Simulation summary

triclinic Na$_{4}$Ag$_{4}$GaAl$_{7}$O$_{16}$(100) [P1, triclinic] | DFT-r2SCAN | surface formation energy 1.25 J/m^2
monoclinic Pd$_{5}$Cd(001) [C2/m, monoclinic], slab: large | DFT-r2SCAN | meta-GGA (r2SCAN) adsorption energy for *H -0.43 eV | meta-GGA (r2SCAN) adsorption energy for *S -0.91 eV | r²SCAN adsorption energy difference ΔE_H* − ΔE_S* 0.48 eV
triclinic BAs$_{3}$O$_{6}$ [P$\bar{1}$, triclinic] | DFT-HSE06 | theoretical VBM–CBM gap 5.34 eV
tetragonal CeSbSe [P4/nmm, tetragonal] | DFT-r2SCAN | theoretical density 6.94 g/cm^3 | cohesive energy 4.64 eV atom⁻¹ | electronic DOS g(E$_{F}$) 0.699 per eV per atom
Nb6As7 [P-6m2] | DFT-r2SCAN | bulk elastic modulus 145 GPa
tetragonal B$_{2}$AsP [P$\bar{4}$m2, tetragonal] | r2SCAN+rVV10 | net spin moment 0.00 μB per atom
orthorhombic TiTcSi [Pnma, orthorhombic] | DFT-r2SCAN | modulus of rigidity 105 GPa | elastic modulus (E) 269 GPa
orthorhombic silver selenate [Fddd, orthorhombic] | DFT-HSE06 | net spin moment 0.00 μB per atom
orthorhombic CdBeSe$_{2}$ [Pna2$_{1}$, orthorhombic] | DFT-r2SCAN | bulk elastic modulus 64 GPa
2H-aluminum nitride | DFT (LDA) | theoretical min. direct gap 4.42 eV [lab value: band gap 6.02 eV]
hexagonal WSi$_{2}$N$_{4}$ [P6$_{3}$/mmc, hexagonal] | DFT-HSE06 | theoretical min. direct gap 2.99 eV | theoretical fundamental gap including spin–orbit effects 2.55 eV | theoretical density 6.43 g/cm^3 | decomposition energy ΔE$_{d}$ (compound minus competing phases) -86 meV per atom
hexagonal BeGeO$_{3}$ [P6$_{3}$cm, hexagonal] | DFT-r2SCAN | E$_{ST}$(h⁺) 1.02 eV | position of the hole polaron level relative to the valence band edge 3.29 eV